Computed values

1. Hg<sub>3</sub>AsSe<sub>3</sub>SI in #186: HSE06@PBE theoretical band gap 2.07 eV